DFT results

VPbO3 in P21/m, ferromagnetic (010) planes stacked antiferromagnetically by HSE (remark: doubtful: it includes the strain energy of another functional's geometry) => ΔE with respect to the FM-initialized state 6.90 meV per V atom
VIn2F6 in C2/m, ferromagnetic (001) planes stacked antiferromagnetically by BLYP (remark: doubtful: it includes the strain energy of another functional's geometry) => ΔE with respect to the FM-initialized state -5.70 meV per V atom
VBr3 in C2/m, ferromagnetic (100) planes stacked antiferromagnetically by r2SCAN+D3(BJ) (remark: doubtful: the cells may differ in a second way, such as a distortion that only some of them made, so their differences needn't come from the stated change) => ΔE with respect to the FM-initialized state -7.31 meV per V atom
In3VO6 in R3, ferromagnetic (10-11) planes stacked antiferromagnetically by mBEEF (remark: doubtful: it includes the strain energy of another functional's geometry) => ΔE with respect to the FM-initialized state 190.1 meV per V atom
HgVS2 in Pmc21, no spin by r2SCAN+D3(BJ) (remark: doubtful: it includes the strain energy of another functional's geometry) => ΔE with respect to the FM-initialized state 64.65 meV per V atom
VNb2ZrN4 in P2/m, ferromagnetic (100) planes stacked antiferromagnetically by GGA-PBEsol (remark: doubtful: differences from other cells or methods may come from unequal k-meshes, smearings or other settings) => ΔE with respect to the FM-initialized state -8.80 meV per V atom
TiAl3-type Pt3V, non-spin-polarized by r²SCAN (remark: doubtful: it includes the strain energy of another functional's geometry) => ΔE with respect to the FM-initialized state 84.03 meV per V atom
Pt2VTa5 in P-4m2, ferromagnetic (110) planes stacked antiferromagnetically by TM (remark: doubtful: it includes the strain energy of another functional's geometry) => ΔE with respect to the FM-initialized state 24.39 meV per V atom
VCdF6 in Fm-3m, non-spin-polarized by GGA-PBEsol => ΔE with respect to the FM-initialized state 240.2 meV per V atom
HfVS4 in I-4, non-spin-polarized by WC (remark: doubtful: it includes the strain energy of another functional's geometry) => ΔE with respect to the FM-initialized state 89.57 meV per V atom
VPbS3 in Cmc21, non-spin-polarized by DFT-LDA (remark: doubtful: it includes the strain energy of another functional's geometry) => ΔE with respect to the FM-initialized state -50.12 meV per V atom
K2VBr6 in Fm-3m, spins alternating (111) planes by r²SCAN (remark: doubtful: it includes the strain energy of another functional's geometry) => ΔE with respect to the FM-initialized state -35.46 meV per V atom
VNaCs2ClF5 in I4mm, ferromagnetic (101) planes stacked antiferromagnetically by r²SCAN (remark: doubtful: it includes the strain energy of another functional's geometry) => ΔE with respect to the FM-initialized state -0.41 meV per V atom
VSnF5 in Immm, non-spin-polarized by r²SCAN (remark: doubtful) => ΔE with respect to the FM-initialized state 1434 meV per V atom
V2GeO6 in C2/m, ferromagnetic (010) planes stacked antiferromagnetically by MS-B86bl (remark: doubtful: it includes the strain energy of another functional's geometry) => ΔE with respect to the FM-initialized state 12.41 meV per V atom
Cs2KVBr6 in Fm-3m, spins alternating (001) planes by PBEsol+SOC (remark: doubtful: it includes the strain energy of another functional's geometry) => ΔE with respect to the FM-initialized state 17.90 meV per V atom
Pt2VSSe5 in P3m1, non-spin-polarized by r2SCAN+rVV10 (remark: doubtful: it includes the strain energy of another functional's geometry) => ΔE with respect to the FM-initialized state 413.3 meV per V atom